MgTaRh2 (#225)
functional: DFT (r2SCAN)
closest Mg–Rh contact distance: 2.70 Å
closest Ta–Rh contact distance: 2.70 Å

C2O2Cl4 (#14)
functional: r²SCAN+rVV10
splitting of the top two valence bands: 0.00 eV

LaRuIrSi2 (#119)
functional: DFT (r2SCAN)
mean imaginary part of the interband dielectric function from 800 to 2500 nm: 18

Na2CaNpSe4 (#10)
functional: r²SCAN+rVV10
conduction-band effective mass along a: 2.7 m_0
electron m* (∥ b): 2.8 m_0

LaRh3SiB (#63)
functional: DFT (r2SCAN)
occupation n_3p per Si atom: 2.6
normalized first moment of the occupied Si 3p projected density of states about EF: -3.76 eV
occupation n_2p per B atom: 2.3
normalized first moment of the occupied B 2p projected density of states about EF: -4.58 eV

Mg2Pd2Al (Immm)
functional: DFT (r2SCAN)
occupation n_4d per Pd atom: 9.5
normalized first moment of the occupied Pd 4d projected density of states about EF: -3.68 eV
occupation n_3p per Al atom: 2.6
normalized first moment of the occupied Al 3p projected density of states about EF: -3.30 eV

Co3Ni (#25)
functional: DFT (r2SCAN)
remark: metallic, and in good metals electrons carry most of the heat
bulk/shear modulus ratio: 2.36
longitudinal speed of sound: 6.20 km/s
transverse sound velocity: 3.23 km/s
average speed of sound: 3.61 km/s
ΘD: 489 K
κph,min: 1.5 W/(m K)

CrPd5As (#123)
functional: DFT (r2SCAN)
magnetization M: 0.00 Bohr magnetons per atom

TiPdAl (#194)
functional: DFT (r2SCAN)
closest Pd–Al contact distance: 2.55 Å
first-neighbor distance r(Ti–Ti): 2.71 Å

V2WCr (#71)
functional: DFT (r2SCAN)
occupation n_3d per V atom: 3.9
normalized first moment of the occupied V 3d projected density of states about EF: -1.53 eV
occupation n_5d per W atom: 5.0
normalized first moment of the occupied W 5d projected density of states about EF: -2.45 eV
occupation n_3d per Cr atom: 5.2
normalized first moment of the occupied Cr 3d projected density of states about EF: -1.69 eV

Sr2ZrGeS5 (#36)
functional: DFT (r2SCAN)
E_above_hull: 121 meV atom⁻¹
energy of cohesion: 4.78 eV/atom
ρ: 3.74 g/cm3

Rb3NpSn2Te6 (#12)
functional: r²SCAN+rVV10
magnetization M: 0.00 Bohr magnetons per atom